Calculated properties

r2SCAN+rVV10 gives tetragonal indium(III) selenide in I4_1md, tetragonal a constant-volume specific heat capacity at 298 K of 0.256 J g⁻¹ K⁻¹.

r2SCAN+rVV10 predicts that tetragonal barium triselenide in P-42_1m, tetragonal has a constant-volume specific heat capacity at 298 K of 0.258 J g⁻¹ K⁻¹.

r²SCAN predicts that tetragonal Na6PbO5 in I4mm, tetragonal has a constant-volume specific heat capacity at 298 K of 0.609 J g⁻¹ K⁻¹.

r²SCAN gives monoclinic La3YSc4O12 in Pm, monoclinic a constant-volume specific heat capacity at 298 K of 0.458 J g⁻¹ K⁻¹.

r²SCAN gives monoclinic lithium hexatitanate in C2/m, monoclinic a constant-volume specific heat capacity at 298 K of 0.754 J g⁻¹ K⁻¹.

r²SCAN predicts that monoclinic Na5Zr2F13 in C2/m, monoclinic has a constant-volume specific heat capacity at 298 K of 0.789 J g⁻¹ K⁻¹.

r²SCAN gives CaLu2O4 in Cmcm a constant-volume specific heat capacity at 298 K of 0.316 J g⁻¹ K⁻¹.

r²SCAN predicts that GeO2 in Pna21 has a constant-volume specific heat capacity at 298 K of 0.498 J g⁻¹ K⁻¹.

r²SCAN predicts that cubic Mg4B6O12S in I-43m, cubic has a constant-volume specific heat capacity at 298 K of 0.820 J g⁻¹ K⁻¹.

r²SCAN gives Na2PdO3 in C2/m a constant-volume specific heat capacity at 298 K of 0.587 J g⁻¹ K⁻¹.

r2SCAN+rVV10 gives triclinic C5H6AgClN2O4 in P-1, triclinic a constant-volume specific heat capacity at 298 K of 0.699 J g⁻¹ K⁻¹.

r²SCAN predicts that orthorhombic Sr2BiVO6 in Cmc2_1, orthorhombic has a constant-volume specific heat capacity at 298 K of 0.375 J g⁻¹ K⁻¹.

r²SCAN predicts that hexagonal Sm3MnGaS7 in P6_3, hexagonal has a constant-volume specific heat capacity at 298 K of 0.344 J g⁻¹ K⁻¹.

r²SCAN predicts that cubic bismuth silicon oxide in I23, cubic has a constant-volume specific heat capacity at 298 K of 0.236 J g⁻¹ K⁻¹.

r2SCAN+U predicts that monoclinic BaMnGaF7 in C2/c, monoclinic has a constant-volume specific heat capacity at 298 K of 0.543 J g⁻¹ K⁻¹.

r2SCAN+U gives orthorhombic ErMn2O5 in Pbam, orthorhombic a constant-volume specific heat capacity at 298 K of 0.410 J g⁻¹ K⁻¹.